DFT-r2SCAN gives MnCr2Se4 (space group C2/m, no. 12) a net magnetic moment μ of 0.0 Bohr magnetons per atom.